Computed values

Formula	Space group	System	Functional	Work function [eV]
Al5Ag	#12	(100) face, 21.2 Å thick film	PBE	4.01
NiCoGeSi	#26	(010) face, 5.8 Å thick film	PBEsol	4.38